Cu3Au-type Pt3Ti, (111) surface plane, 11.3 Å film | PBE | DOS within ~0.2 eV of EF: 0.449 states/eV per atom